δ-AuSn (P63/mmc) by r²SCAN + Boltzmann transport (remark: this method missed its lab check) → a-axis phonon-limited resistivity at 373 K 13.5 uOhm cm, phonon-limited electrical resistivity along c at 373 K 18.7 uOhm cm, direction-averaged phonon-limited resistivity at 373 K 14.9 uOhm cm
CaPd5 (P6/mmm) by RPBE + Boltzmann transport (remark: the same calculation in r2SCAN missed its lab check) → a-axis phonon-limited resistivity at 373 K 29.9 uOhm cm, phonon-limited electrical resistivity along c at 373 K 22.3 uOhm cm, direction-averaged phonon-limited resistivity at 373 K 26.9 uOhm cm
δ-Ni$_5$Ga$_3$, with lattice parameters ordered a < b by PBEsol + Boltzmann transport (remark: the same calculation in r2SCAN missed its lab check) → a-axis phonon-limited resistivity at 373 K 15.1 uOhm cm, ρ$_{ph}$ along the b axis at 373 K 20.8 uOhm cm, phonon-limited electrical resistivity along c at 373 K 16.7 uOhm cm, direction-averaged phonon-limited resistivity at 373 K 17.3 uOhm cm
AlB2-type NbB$_2$ (P6/mmm, hexagonal) by PBEsol + Boltzmann transport (remark: the same calculation in r2SCAN missed its lab check) → a-axis phonon-limited resistivity at 373 K 11.6 uOhm cm, phonon-limited electrical resistivity along c at 373 K 11.2 uOhm cm, direction-averaged phonon-limited resistivity at 373 K 11.4 uOhm cm
C14 Laves phase LuOs$_2$ by r²SCAN + Boltzmann transport (remark: this method missed its lab check; the mean free path is too short for Boltzmann transport to be reliable) → a-axis phonon-limited resistivity at 373 K 144 uOhm cm, phonon-limited electrical resistivity along c at 373 K 60.8 uOhm cm, direction-averaged phonon-limited resistivity at 373 K 99.0 uOhm cm
MoNi$_3$ (Pmmn, orthorhombic), with lattice parameters ordered a < b by r²SCAN + Boltzmann transport (remark: this method missed its lab check) → a-axis phonon-limited resistivity at 373 K 59.7 uOhm cm, ρ$_{ph}$ along the b axis at 373 K 12.7 uOhm cm, phonon-limited electrical resistivity along c at 373 K 78.2 uOhm cm, direction-averaged phonon-limited resistivity at 373 K 27.7 uOhm cm
Ti$_3$SiC$_2$ (P6$_3$/mmc, hexagonal) by r²SCAN + Boltzmann transport (remark: this method missed its lab check) → a-axis phonon-limited resistivity at 373 K 23.5 uOhm cm, phonon-limited electrical resistivity along c at 373 K 31.1 uOhm cm, direction-averaged phonon-limited resistivity at 373 K 25.6 uOhm cm
NiAs-type RhTe by r²SCAN + SOC + Boltzmann transport (remark: the same calculation in r2SCAN missed its lab check) → a-axis phonon-limited resistivity at 373 K 37.4 uOhm cm, phonon-limited electrical resistivity along c at 373 K 31.7 uOhm cm, direction-averaged phonon-limited resistivity at 373 K 35.3 uOhm cm
Al2Ti (Cmmm), with the a axis shorter than b by RPBE + Boltzmann transport (remark: the same calculation in r2SCAN missed its lab check) → a-axis phonon-limited resistivity at 373 K 19.6 uOhm cm, ρ$_{ph}$ along the b axis at 373 K 27.4 uOhm cm, phonon-limited electrical resistivity along c at 373 K 34.0 uOhm cm, direction-averaged phonon-limited resistivity at 373 K 25.6 uOhm cm
ordered PtCd$_{0.5}$Zn$_{0.5}$ (P4/mmm, tetragonal) by RPBE + Boltzmann transport (remark: the same calculation in r2SCAN missed its lab check) → a-axis phonon-limited resistivity at 373 K 5.95 uOhm cm, phonon-limited electrical resistivity along c at 373 K 4.01 uOhm cm, direction-averaged phonon-limited resistivity at 373 K 5.12 uOhm cm
Al$_6$Re (Cmcm, orthorhombic) by r²SCAN + Boltzmann transport (remark: this method missed its lab check) → a-axis phonon-limited resistivity at 373 K 104 uOhm cm, ρ$_{ph}$ along the b axis at 373 K 51.1 uOhm cm, phonon-limited electrical resistivity along c at 373 K 56.4 uOhm cm, direction-averaged phonon-limited resistivity at 373 K 64.0 uOhm cm
NiCuSb$_2$ (P-3m1, trigonal) by PBEsol + Boltzmann transport (remark: the same calculation in r2SCAN missed its lab check) → a-axis phonon-limited resistivity at 373 K 9.46 uOhm cm, phonon-limited electrical resistivity along c at 373 K 15.9 uOhm cm, direction-averaged phonon-limited resistivity at 373 K 10.9 uOhm cm
Pd$_2$In$_3$ (P-3m1, trigonal) by r²SCAN + SOC + Boltzmann transport (remark: the same calculation in r2SCAN missed its lab check) → a-axis phonon-limited resistivity at 373 K 9.94 uOhm cm, phonon-limited electrical resistivity along c at 373 K 15.3 uOhm cm, direction-averaged phonon-limited resistivity at 373 K 11.3 uOhm cm
Ti$_2$AlN (P6$_3$/mmc, hexagonal) by RPBE + Boltzmann transport (remark: the same calculation in r2SCAN missed its lab check) → a-axis phonon-limited resistivity at 373 K 24.8 uOhm cm, phonon-limited electrical resistivity along c at 373 K 34.2 uOhm cm, direction-averaged phonon-limited resistivity at 373 K 27.3 uOhm cm
TaPd2 (Immm) by r²SCAN + Boltzmann transport (remark: this method missed its lab check; the phonons aren't converged) → a-axis phonon-limited resistivity at 373 K 16.8 uOhm cm, ρ$_{ph}$ along the b axis at 373 K 15.2 uOhm cm, phonon-limited electrical resistivity along c at 373 K 38.2 uOhm cm, direction-averaged phonon-limited resistivity at 373 K 19.8 uOhm cm
CaPt$_5$ (P6/mmm, hexagonal) by r²SCAN + SOC + Boltzmann transport (remark: the same calculation in r2SCAN missed its lab check) → a-axis phonon-limited resistivity at 373 K 35.7 uOhm cm, phonon-limited electrical resistivity along c at 373 K 24.1 uOhm cm, direction-averaged phonon-limited resistivity at 373 K 30.8 uOhm cm
Zr$_2$Si (I4/mcm, tetragonal) by PBEsol + Boltzmann transport (remark: the same calculation in r2SCAN missed its lab check) → a-axis phonon-limited resistivity at 373 K 37.9 uOhm cm, phonon-limited electrical resistivity along c at 373 K 15.2 uOhm cm, direction-averaged phonon-limited resistivity at 373 K 25.3 uOhm cm
NiAs-type PtBi by RPBE + Boltzmann transport (remark: the same calculation in r2SCAN missed its lab check) → a-axis phonon-limited resistivity at 373 K 14.1 uOhm cm, phonon-limited electrical resistivity along c at 373 K 21.0 uOhm cm, direction-averaged phonon-limited resistivity at 373 K 15.8 uOhm cm
RuSb (Pnma, orthorhombic) by PBEsol + Boltzmann transport (remark: the same calculation in r2SCAN missed its lab check; the mean free path is too short for Boltzmann transport to be reliable) → a-axis phonon-limited resistivity at 373 K 136 uOhm cm, ρ$_{ph}$ along the b axis at 373 K 42.7 uOhm cm, phonon-limited electrical resistivity along c at 373 K 94.5 uOhm cm, direction-averaged phonon-limited resistivity at 373 K 72.6 uOhm cm
B11 TiCu by PBEsol + Boltzmann transport (remark: the same calculation in r2SCAN missed its lab check) → a-axis phonon-limited resistivity at 373 K 19.4 uOhm cm, phonon-limited electrical resistivity along c at 373 K 25.7 uOhm cm, direction-averaged phonon-limited resistivity at 373 K 21.2 uOhm cm
Al$_3$Ir (P6$_3$/mmc, hexagonal) by r²SCAN + Boltzmann transport (remark: this method missed its lab check; the lattice has imaginary phonons at 295 K in one or more functionals) → a-axis phonon-limited resistivity at 373 K 30.2 uOhm cm, phonon-limited electrical resistivity along c at 373 K 40.0 uOhm cm, direction-averaged phonon-limited resistivity at 373 K 32.9 uOhm cm
LiPt (P-6m2) by RPBE + Boltzmann transport (remark: the same calculation in r2SCAN missed its lab check) → a-axis phonon-limited resistivity at 373 K 4.57 uOhm cm, phonon-limited electrical resistivity along c at 373 K 14.7 uOhm cm, direction-averaged phonon-limited resistivity at 373 K 5.93 uOhm cm
eta2-CuAl by r²SCAN + Boltzmann transport (remark: this method missed its lab check) → phonon-limited electrical resistivity along the a axis at 373 K, ρ$_{xx}$ 7.53 uOhm cm, phonon-limited resistivity at 373 K, yy component, along b 5.21 uOhm cm, phonon-limited ρ$_{zz}$ at T = 373 K 6.28 uOhm cm, off-diagonal xz component of the phonon-limited resistivity tensor at 373 K 0.895 uOhm cm, direction-averaged phonon-limited resistivity at 373 K 6.13 uOhm cm
hexagonal TaSi$_2$ by RPBE + Boltzmann transport (remark: the same calculation in r2SCAN missed its lab check) → a-axis phonon-limited resistivity at 373 K 55.8 uOhm cm, phonon-limited electrical resistivity along c at 373 K 32.3 uOhm cm, direction-averaged phonon-limited resistivity at 373 K 44.9 uOhm cm